- RuCuAl in Fmmm: GGA-PBEsol crystallographic density D_x 8.009 g/cm³, mean NN distance 2.364 angstrom, length of lattice vector a 4.634 angstrom, unit-cell parameter b 7.652 angstrom, c lattice constant 8.963 angstrom, average distance from the Ru site to its first coordination shell 2.339 angstrom